monoclinic NaRbH₂O₂ in Pm, neutral H vacancy (V_H) (site 2 of 2), 48-atom supercell, elemental reference states | PBE | formation energy: 2.8 eV
orthorhombic SnZnCa₂(010) slab in Amm2, 8.7 Å thick | PET-OMAD-S (machine-learned potential) | surface energy: 0.7 J/m2
tetragonal BiLa₄Sb in I4mm | PBE | lattice constant a: 4.690 Å | lattice constant c: 18.40 Å | density: 7.274 g/cm³ | mean distance to the nearest neighbour: 3.348 Å | shortest distance between two atoms: 3.316 Å
orthorhombic In₂YN₃(010) slab in Immm, 9.7 Å thick | PBE | ionization potential: 4.1 eV
orthorhombic antimony selenide in Pnma, sheet, N = 2 layers | PBEsol+D3 | electron affinity: 4.1 eV [experiment: Sb2Se3 (Pnma): electron affinity 4.15 eV]
rhombohedral ZnMgO₂ in R3̄m, neutral Zn vacancy (V_Zn), 28-atom host supercell | PBE | net spin moment of the cell: 1.939 μB | largest spin moment on one atom: 0.151 μB
hcp cadmium(0001) slab in P6₃/mmc, 22.6 Å thick | PBEsol | density of states within about 0.2 eV of the Fermi level: 0.213 states/eV per atom
orthorhombic Pb₃C₂Sn in C222₁ | PBE | calculated band gap: 0.0 eV
trigonal Li₅NaSb₂ in P3m1 | LDA | volume: 20 Å³/atom
monoclinic PbSnSi₄C₅Ge in Pm | PBE (remark: doubtful) | density of states within about 0.4 eV of the Fermi level: 0.131 states/eV per atom
monoclinic MoWS₂Se₂ in Cm, sheet, thickness 1 layer | vdW-DF (remark: doubtful: it includes the strain energy of another functional's geometry) | formation energy: -0.6 eV/atom
B3 aluminum phosphide | PBEsol | calculated band gap: 1.4 eV [experiment: band gap 2.41 eV (adamantine, 300 K)]